DFT results

ScAu2 (space group I4/mmm); PBE0; cell parameter a: 3.525 Å; unit-cell edge length c: 8.847 Å [experimental value: a = 3.508, c = 8.725 Å (MoSi2 type)]